DFT results

gaseous GaMe3(py)⁻, doublet, anion of: trimethyl(pyridine)gallium; ωB97X-D3(BJ); net Hirshfeld charge on the Ga atom 0.42 e; net charge on each methyl ligand from Hirshfeld population analysis -0.30 e; Hirshfeld charge on the pyridine ligand -0.53 e; Hirshfeld spin on Ga 0.01; Hirshfeld spin population ρ_spin of each coordinated methyl group 0; Hirshfeld α−β population summed over the C5H5N ligand 0.98